First-principles data

Crystal	Space group	Case	Method	Result
ZrSn2CuN	P4/mmm, No. 123	-	r2SCAN	ρ_calc 7.227 g/cm^3; average nearest-neighbor distance 2.425 Å; unit-cell parameter a 4.661 Å; unit cell dimension c 4.296 Å; average Sn-site bond length (2 nearest neighbors) 2.331 Å
YRhCuSi2	I-4m2, No. 119	-	r2SCAN	ρλ figure of merit for c-axis transport 7.674 10⁻¹⁶ Ω m²
HfV3CN2	Imm2, No. 44	-	mTASK	mean density of states in a window of roughly ±0.2 eV centred on E_F 0.555 states/eV per atom
SrZn2F6	P-31m	+1% uniaxial strain along [1-100]	r2SCAN	frequency of the lowest Γ-point optical mode (negative values denote imaginary frequencies) 90.93 cm-1; relative permittivity ε_r (electronic contribution, averaged over directions) 2.182; n_∞ (orientational average) 1.477